Computed values

## RhCo2Ni (space group P3m1)
MACE-MPA-0 (machine-learned potential) results
C44: 77.45 GPa
Hill-averaged Poisson ratio: 0.300
polycrystalline longitudinal sound velocity: 5.955 km/s
S-wave velocity of the polycrystalline material: 3.180 km/s
Debye temperature from elastic constants: 462.1 K

## Co6ZrSiGe5 (space group P-6m2)
rev-vdW-DF2 results
remark: doubtful: it includes the strain energy of another functional's geometry
E_f: -0.39 eV per atom